Calculated properties

[PBEsol] AlGa2In2As3Sb2 [Cm, No. 8]: energy relative to the composition-weighted average of Ga4AlAs3Sb2 and In4AlAs3Sb2 in their R3m forms = 6.521 meV atom⁻¹